SOGGA run on MnFeCo₅ (P2/m) (remark: doubtful: it includes the strain energy of another functional's geometry) finished: energy of mixing from Mn2Co5 and Fe2Co5 in the R-3m structure = -11.36 meV/atom
optB88-vdW run on Ga4AlN2P3 (R3m), (11-20) surface, 7.2 Å film finished: ionization energy = 5.6 eV
rev-vdW-DF2 run on GeSnS2Te2 (C2/m) finished: density of states within about 0.4 eV of the Fermi level = 0.432 states/eV per atom
HSE12s run on Sn₅SiGe₆ (P1) finished: density of states within about 0.4 eV of the Fermi level = 0.052 states/eV per atom